With r2SCAN+rVV10 with HSE06 band edges, we obtain for AuI(001) (P42/ncm)/Si(100) (Fd-3m) a valence offset (film less substrate) of -0.593 eV and a conduction offset (film less substrate) of 0.393 eV.

With r2SCAN+rVV10 with HSE06 band edges, we obtain for GaAs(110) (F-43m)/SrZrO3(110) (Pm-3m), coincidence cell 4 a valence offset (film less substrate) of 3.54 eV and a conduction offset (film less substrate) of -0.00180 eV.

With r2SCAN+rVV10 with HSE06 band edges, we obtain for SrMoO4(101) (I41/a)/InSe(0001) (P63/mmc) a valence offset (film less substrate) of -1.22 eV and a conduction offset (film less substrate) of 2.84 eV.

With r2SCAN+rVV10 with HSE06 band edges, we obtain for BaTiF6(10-10) (R-3m)/BiVO4(010) (C2/c) a valence offset (film less substrate) of -2.93 eV and a conduction offset (film less substrate) of 0.567 eV.

Calculations on CuGaO2(11-20) (R-3m)/SiS2(110) (Ibam) with r2SCAN+rVV10 with HSE06 band edges yield a valence offset (film less substrate) of 2.04 eV and a conduction offset (film less substrate) of 0.602 eV.

Calculations on InGaSb2(112) (P-4m2) [zincblende (110)]/BaBiO3(111) (C2/m) with r2SCAN+rVV10 with HSE06 band edges yield a valence offset (film less substrate) of 0.962 eV and a conduction offset (film less substrate) of 0.486 eV.

With r2SCAN+rVV10 with HSE06 band edges, we obtain for RbLuO2(10-14) (R-3m)/Ta3N5(001) (Cmcm) a valence offset (film less substrate) of -1.98 eV and a conduction offset (film less substrate) of 0.954 eV.

Calculations on Cs2TeBr6(111) (Fm-3m)/Si(111) (Fd-3m) with r2SCAN+rVV10 with HSE06 band edges yield a valence offset (film less substrate) of -1.45 eV and a conduction offset (film less substrate) of -0.133 eV.

With r2SCAN+rVV10 with HSE06 band edges, we obtain for InGaSb2(100) (P-4m2) [zincblende (110)]/LaAlO3(110) (Pm-3m) a valence offset (film less substrate) of 3.24 eV and a conduction offset (film less substrate) of -1.52 eV.

Calculations on KAuO2(010) (Pmmm)/Ge(110) (Fd-3m) with r2SCAN+rVV10 with HSE06 band edges yield a valence offset (film less substrate) of -0.792 eV and a conduction offset (film less substrate) of 1.44 eV.

With r2SCAN+rVV10 with HSE06 band edges, we obtain for OsAs2(101) (Pnnm)/AlSb(100) (F-43m) a valence offset (film less substrate) of -0.0558 eV and a conduction offset (film less substrate) of -0.356 eV.

Calculations on Pm-3m KMgH3(110) on Pnma LaInO3(100) with r2SCAN+rVV10 with HSE06 band edges yield a valence offset (film less substrate) of 0.787 eV and a conduction offset (film less substrate) of 0.0537 eV.